Simulation summary

HSE06 predicts that cesium indium chloride (Cs2InCl5) (P4/mmm) (under uniaxial strain of +1% in the [100] direction, other dimensions fixed) (remark: doubtful) has a hole eff. mass (directional harmonic avg.) of 1.950 m_0.

PBE0 gives ordered In0.2Sc0.8N (I4/m) (biaxially strained by -1.5% in the (001) plane) a calculated band gap Eg of 2.66 eV.

PET-OMat-S+D3(BJ) (machine-learned potential) predicts that FeWCl7 (P1) has a formation enthalpy of -1.05 eV atom⁻¹.

optB88-vdW predicts that the Ru-Pt compound RuPt (Pm-3m) (remark: doubtful: the cell is unstable against strain in DFT) has an elastic constant C11 of 139.6 GPa, an elastic constant C12 of 313.6 GPa and an elastic constant C44 of 168.6 GPa.

ωB97X gives BeCdHgSe3 (P3m1) (-1% biaxial strain in the (0001) plane) a calculated lowest direct band-gap energy E_dir of 5.605 eV.

MACE-MPA-0 (machine-learned potential) predicts that the Ti-Ru compound Ti3Ru5 (Cmmm) has a formation enthalpy of -0.45 eV atom⁻¹.

PBEsol predicts that Ag6PSbSe6 (R3) has a volume per atom of 23.1 Å^3/atom.

LDA predicts that BrHSTi (R3m) (lattice fixed to that of TiSHCl) has a hole eff. mass (directional harmonic avg.) of 1.349 m_0.